When an unsupported 6-cation-layer slab model of the brookite TiO₂ (010) surface (indices for (a, b, c) = (9.2, 5.4, 5.1) Å, 2 H₂O(ads) per 47 Å² on each side) is calculated with r2SCAN on r2SCAN+rVV10 geometries (remark: not checked against measurements; these methods wrongly put other TiO2 phases below rutile), the relative energy (bulk P42/mnm rutile plus free H₂O at 0 K taken as zero) is 28.0 meV per cation and the bulk energy of the corresponding polymorph with respect to rutile (P42/mnm) is -28.7 meV per cation.